Calculated properties

Q: What does harmonic transition-state theory on rev-vdW-DF2 give for the reaction Ir(EtCp)(cod)* + O* → Ir(EtCp)* + cyclo[CH(O)CH2CH2CHCHCH2CH2CH]* on Ir(111) precovered with 5.0 O per nm² (1.61 nm² cell, cod: 1,5-cyclooctadiene) (remark: this method missed its lab check on clean surfaces' barriers; DFT didn't follow the whole path; may be too fast, as any rise to the separated fragments isn't counted)?
A: The log10 of the forward rate constant in s⁻¹ at 200 °C, per site at unit coverages is -9.3, the log10 of the forward rate constant in s⁻¹ at 300 °C, per site at unit coverages is -5.2 and the log10 of the forward rate constant in s⁻¹ at 400 °C, per site at unit coverages is -2.3.

Q: What does harmonic transition-state theory on rev-vdW-DF2 give for the reaction Ru(C2H5)(Cp)* → Ru(C2H5)* + (Cp)* on Ru(10-11) (remark: this method missed its lab check on barriers; an adsorbate's ring lies on the surface, and has nearly left its metal; the barrier may be too low, as DFT didn't follow the whole path)?
A: The log10(kf/s⁻¹) at 200 °C is 11.1, the log10(kf/s⁻¹) at 300 °C is 11.4 and the log10(kf/s⁻¹) at 400 °C is 11.6.

Q: What does harmonic transition-state theory on rev-vdW-DF2 give for H abstraction from BH3* forming BH2* and H* on Rh(211) functionalized with 1.7 acac per nm² (1.78 nm² cell, acac: acetylacetonate) (remark: this method missed its lab check on clean surfaces' barriers)?
A: The log10(kf/s⁻¹) at 200 °C is 13.0, the log10(kf/s⁻¹) at 300 °C is 13.1 and the log10(kf/s⁻¹) at 400 °C is 13.1.

Q: What does harmonic transition-state theory on rev-vdW-DF2 give for bond cleavage in HCOOH* yielding HCOO* and H* on the (110) facet of Mo after preadsorption of 2.3 C5H4Et per nm² (supercell area of 1.75 nm²) (remark: this method missed its lab check on clean surfaces' barriers)?
A: The log10(kf/s⁻¹) at 200 °C is 10.3, the log10(kf/s⁻¹) at 300 °C is 10.8, the log10(kf/s⁻¹) at 400 °C is 11.1 and the log10 of the backward rate constant in site⁻¹ s⁻¹ at 300 °C and unit coverages is -1.3.

Task: estimate the harmonic transition-state theory on r²SCAN+rVV10//rev-vdW-DF2 result for the reaction Al(C2H5)3* → Al(C2H5)2* + C2H5* on Al-terminated RuAl(100) precovered with 2.5 Me-amd per nm² (1.61 nm² cell, Me-amd: N,N'-dimethylacetamidinate) (remark: the same calculation in rev-vdW-DF2 missed its lab check on clean surfaces' barriers; the layer rearranges into a higher form than its reference, and a lower one may exist; may be too fast, as any rise to the separated fragments isn't counted).
Answer: log10(kf/s⁻¹) at 200 °C 2.1, log10(kf/s⁻¹) at 300 °C 4.1, log10(kf/s⁻¹) at 400 °C 5.4 and log10(sr) at 300 °C, with sr the reactive sticking coefficient without blocking by the layer -6.3

Task: estimate the harmonic transition-state theory on optB88-vdW//rev-vdW-DF2 result for SiH2Cl2(ad) → SiH2Cl(ad) + Cl(ad) on Ni/Si-terminated NiSi(111) precovered with CO at 8.6 × 10¹⁴ cm⁻² (supercell area of 1.16 nm²) (remark: the same calculation in rev-vdW-DF2 missed its lab check on clean surfaces' barriers; the surface itself rearranges; the barrier may be too high, as the path starts above the reactants' lowest state; the layer rearranges into a higher form than its reference, and a lower one may exist).
Answer: log10(kf/s⁻¹) at 200 °C -22.8, log10(kf/s⁻¹) at 300 °C -16.8 and log10(kf/s⁻¹) at 400 °C -12.6

Task: estimate the harmonic transition-state theory on rev-vdW-DF2 result for the elementary step CH2NH* → CH2* + NH* over Al/Cu-terminated CuAl2(101) (θ phase) (remark: this method missed its lab check on barriers).
Answer: log10(kf/s⁻¹) at 200 °C 0.1, log10(kf/s⁻¹) at 300 °C 2.4, log10(kf/s⁻¹) at 400 °C 4.1, log10 of the backward rate constant in site⁻¹ s⁻¹ at 300 °C and unit coverages -1.6 and log10 of the reactive sticking probability at 300 °C -1.3

Q: What does harmonic transition-state theory on optB88-vdW//rev-vdW-DF2 give for *CH3C(CH3)N → *CH3C(CH2)N + *H on NiAl(100) (Al-terminated) (remark: the same calculation in rev-vdW-DF2 missed its lab check on barriers)?
A: The log10(kf/s⁻¹) at 200 °C is 3.9, the log10(kf/s⁻¹) at 300 °C is 5.2, the log10(kf/s⁻¹) at 400 °C is 6.2 and the log10 of the backward rate constant in site⁻¹ s⁻¹ at 300 °C and unit coverages is 1.4.